DFT results

## monoclinic HfO2 in P21/c, Re on Hf's site, net spin 1 μB at charge -4 and 0 μB at charge -5
r²SCAN results
remark: an unsure charge correction; the host also self-traps holes; such energies were too low in their lab check
vertical transition energy for radiative hole capture, initial charge state -5: 3.52 eV